{"compound": "a free-standing (112) film of 8 cation layers cut from tetragonal (P42/nmc) ZrO2", "system": "indexed on a 3.6 × 3.6 × 5.2 Å cell, with 1 H2O taken up on each face per 37 Å² cell", "method": "r2SCAN+rVV10", "remark": "not checked against measurements; it may have no barrier to the lower form; only metastable", "average bond length d_avg in cation layer 1 from the surface (mean of both sides of the slab) [Å]": 2.089, "average bond length d_avg in cation layer 2 from the surface (mean of both sides of the slab) [Å]": 2.117, "average bond length d_avg in cation layer 3 from the surface (mean of both sides of the slab) [Å]": 2.175, "average bond length d_avg in cation layer 4 from the surface (mean of both sides of the slab) [Å]": 2.149}
{"compound": "a free-standing (001) film of 4 cation layers cut from polar orthorhombic (Pca21) Hf0.5Zr0.5O2", "system": "polar axis c, Hf and Zr in alternate planes, with 2 × (O replaced by 2 F) on each face per 26 Å² cell, faces named by its polarization as cut", "method": "r2SCAN+rVV10", "remark": "not checked against measurements; the film left that phase as it relaxed, and what it became depends on the search", "mean metal–ligand bond distance ⟨d⟩ in metal layer 1 numbered from the positive polar face [Å]": 2.086, "mean metal–ligand bond distance ⟨d⟩ in metal layer 2 numbered from the positive polar face [Å]": 2.120, "mean metal–ligand bond distance ⟨d⟩ in metal layer 3 numbered from the positive polar face [Å]": 2.120, "mean metal–ligand bond distance ⟨d⟩ in metal layer 4 numbered from the positive polar face [Å]": 2.086}